Calculated properties

Within PBEsol on HSE06 geometries, Ca on Al's site next to Si on Al's site in α-Al2O3 in R-3c (charge +1, spin 1/2, about C1 symmetry, nucleus: Ca with 6 O at 2.06 to 2.36 Å, part of the defect, 4.07 Å from the atom with the most spin) (remark: the isotropic part lacks core polarization) is found to have an isotropic ⁴³Ca hyperfine coupling a of -5.47 MHz and an axial ⁴³Ca hyperfine coupling b (A∥ = a + 2b) of -4.07 MHz.